First-principles data

Q: What does optB88-vdW give for ordered Mg₀.₇₅Cd₀.₂₅As₂ (C222, orthorhombic) (remark: doubtful: it includes the strain energy of another functional's geometry)?
A: The enthalpy of formation is -0.3 eV/atom.

Task: estimate the TM result for ZnW₄GeC₂ (P6̄m2, hexagonal).
Answer: enthalpy of formation 0.1 eV/atom

Task: estimate the HSE06 result for Ag₂Sb (Fm3̄m, cubic).
Answer: enthalpy of formation 0.1 eV/atom

Task: estimate the r2SCAN result for MnZr₂B₄ (Immm, orthorhombic).
Answer: enthalpy of formation -0.5 eV/atom

Task: estimate the PBEsol result for InB₃Sb₂As₂ (R3m, rhombohedral).
Answer: enthalpy of formation 0.3 eV/atom

Q: What does PBEsol give for ilmenite-type ZnGeO₃ (R3̄, rhombohedral)?
A: The enthalpy of formation is -1.6 eV/atom.

Q: What does vdW-DF-cx give for ordered Zn₀.₂Hg₀.₈S₀.₈Te₀.₂ (I4̄, tetragonal) (remark: doubtful: it includes the strain energy of another functional's geometry)?
A: The enthalpy of formation is -0.3 eV/atom.

Q: What does PET-MAD-S 1.6 (machine-learned potential) give for Ge3S3Se2Te (P3m1) (remark: doubtful: it includes the strain energy of another functional's geometry)?
A: The enthalpy of formation is -0.2 eV/atom.

Q: What does revTPSS give for ZnCu₃ (Pmm2, orthorhombic) (remark: doubtful: it includes the strain energy of another functional's geometry)?
A: The enthalpy of formation is -0.1 eV/atom.
Experimentally, ZnCu3 (phase not stated) has a formation enthalpy of -30.1 kJ/mol (298 K).

Task: estimate the HSE06 result for Ca6ZrSe2S6 (Fm-3m).
Answer: enthalpy of formation -2.2 eV/atom

Task: estimate the PET-OMAD-S (machine-learned potential) result for AlGaYLa (F4̄3m, cubic).
Answer: enthalpy of formation -0.5 eV/atom

Q: What does r2SCAN+rVV10 give for Cu₂NiFe (P4mm, tetragonal)?
A: The enthalpy of formation is 0.0 eV/atom.

Task: estimate the r2SCAN result for CrCaBr₅Cl (P1, triclinic) (remark: doubtful: it includes the strain energy of another functional's geometry).
Answer: enthalpy of formation -1.5 eV/atom

Task: estimate the LDA result for Ga₇P₃Bi₂Sb₂ (R3m, rhombohedral) (remark: doubtful: it includes the strain energy of another functional's geometry).
Answer: enthalpy of formation -0.1 eV/atom

Q: What does LDA give for Ti3S4Se2 (P3m1) (remark: doubtful: it includes the strain energy of another functional's geometry)?
A: The enthalpy of formation is -1.4 eV/atom.

Q: What does r2SCAN+rVV10 give for TiSc₂O (Cmmm, orthorhombic)?
A: The enthalpy of formation is -1.5 eV/atom.